Simulation summary

DFT-r2SCAN predicts that the CuScSi (0001) surface [P$\bar{6}$2m, no. 189] (terminated by Sc$_3$Si over Cu$_3$Si$_2$) has an electron work function of 3.85 eV.
DFT-r2SCAN predicts that the MgSr$_4$Zn (100) surface [P4/mmm, no. 123] (terminated by Sr$_2$Mg over Sr$_2$Zn) has an electron work function of 2.86 eV.
DFT-r2SCAN gives the Gd$_3$OSc (110) surface [Pm$\bar{3}$m, no. 221] (terminated by 2 Gd over GdScO) an electron work function of 2.87 eV.
DFT-r2SCAN gives the Li$_{23}$Sr$_6$ (110) surface [Fm$\bar{3}$m, no. 225] (terminated by a half-occupied layer of Li over Li$_{11}$Sr$_2$) an electron work function of 2.92 eV.
DFT-r2SCAN gives the B$_2$La$_3$N$_4$ (011) surface [Immm, no. 71] (terminated by a half-occupied layer of La over N) an electron work function of 1.29 eV.
DFT-r2SCAN predicts that the neodymium tetraboride (110) surface [P4/mbm, no. 127] (terminated by Nd$_2$B$_2$ over B) has an electron work function of 2.66 eV.
DFT-r2SCAN gives the La$_2$Ni$_3$ (110) surface [Cmce, no. 64] (terminated by a half-occupied layer of Ni over LaNi) an electron work function of 2.72 eV.
DFT-r2SCAN predicts that the (001) surface of Ba7Ge6 [Pnma] (ending in 6 Ba over Ge, Ge and BaGe2) has an electron work function of 1.78 eV.
DFT-r2SCAN gives the HfPd$_4$Sb$_4$Ti$_2$ (101) surface [I$\bar{4}$2m, no. 121] (terminated by a half-occupied layer of Sb over Pd) an electron work function of 4.40 eV.
DFT-r2SCAN predicts that the CCa$_2$Fe$_2$Ge$_2$ (20$\bar{1}$) surface [C2/m, no. 12] (terminated by Ge over Fe) has an electron work function of 4.76 eV.
DFT-r2SCAN gives the CaPdSi (100) surface [P2$_1$/c, no. 14] (terminated by CaSi over Pd) an electron work function of 2.80 eV.
DFT-r2SCAN gives the NTaTi (010) surface [Pnma, no. 62] (terminated by NTaTi over NTaTi) an electron work function of 4.07 eV.
DFT-r2SCAN predicts that the (10-10) surface of Zr5Sn3Si [P63/mcm] (ending in Sn over Zr) has an electron work function of 4.31 eV.
DFT-r2SCAN gives the FeNi$_7$ (100) surface [Fm$\bar{3}$m, no. 225] (terminated by FeNi$_3$ over 4 Ni) an electron work function of 4.84 eV.
DFT-r2SCAN gives the (010) surface of WCo3 [Pmmn] (ending in 2 Co over WCo) an electron work function of 4.45 eV.
DFT-r2SCAN gives the Ag$_3$Ca$_4$Sn (11$\bar{2}$0) surface [R$\bar{3}$m, no. 166] (terminated by Ag3Ca4Sn over Ag3Ca4Sn) an electron work function of 3.02 eV.
DFT-r2SCAN gives the Ba$_3$P$_6$Si$_4$ (011) surface [P2$_1$/m, no. 11] (terminated by 2 Ba over Si) an electron work function of 3.42 eV.
DFT-r2SCAN gives the Al$_8$Cu$_4$Y (101) surface [I4/mmm, no. 139] (terminated by a half-occupied layer of Al over Al and Cu$_2$Al$_2$) an electron work function of 4.32 eV.
DFT-r2SCAN gives the (101) facet of orthorhombic InCo2Sm [Pmma] (top layer Co, then In) an electron work function of 4.17 eV.
DFT-r2SCAN predicts that the AgLa$_2$Si$_2$ (20$\bar{1}$) surface [C2/m, no. 12] (terminated by Si over La) has an electron work function of 2.48 eV.
DFT-r2SCAN gives the A15 AsV$_3$ (110) surface [Pm$\bar{3}$n, no. 223] (terminated by V over V and V) an electron work function of 3.71 eV.
DFT-r2SCAN gives the Ge$_2$Li$_3$Na (001) surface [Pnma, no. 62] (terminated by a half-occupied layer of Na over Ge) an electron work function of 3.45 eV.
DFT-r2SCAN predicts that the CoMn$_2$Sn (011) surface [Imm2, no. 44] (terminated by a half-occupied layer of Mn over Mn and Co) has an electron work function of 3.72 eV.
DFT-r2SCAN predicts that the CdEuSn (10$\bar{1}$0) surface [P6$_3$mc, no. 186] (terminated by a half-occupied layer of Eu over CdSn) has an electron work function of 2.43 eV.
DFT-r2SCAN gives the LaNi (110) surface [Cmcm, no. 63] (terminated by La over Ni) an electron work function of 2.15 eV.
DFT-r2SCAN predicts that the (11-21) surface of TaMnGe [P-62m] (ending in 2 Ge over 2 Ta) has an electron work function of 4.51 eV.
DFT-r2SCAN predicts that the Ca$_2$GePt$_2$ (110) surface [C2/c, no. 15] (terminated by Ca over Pt) has an electron work function of 2.41 eV.
r²SCAN+rVV10 gives the (0001) surface of Fe2Ga2S5 [P63/mmc] (ending in S over Ga) an electron work function of 4.18 eV.
DFT-r2SCAN predicts that the Co$_7$Nb$_6$ mu phase (0001) surface (terminated by Nb over Co) has an electron work function of 4.41 eV.
DFT-r2SCAN predicts that the Au$_2$Ba$_3$In$_4$ (100) surface [C2/m, no. 12] (terminated by Ba over Au) has an electron work function of 1.98 eV.
DFT-r2SCAN predicts that the (101) surface of BaTi2As2O [P4/mmm] (ending in As over BaTi) has an electron work function of 3.80 eV.
DFT-r2SCAN predicts that the In$_4$MgSc$_3$ (001) surface [I4/mmm, no. 139] (terminated by 2 In over Sc) has an electron work function of 4.04 eV.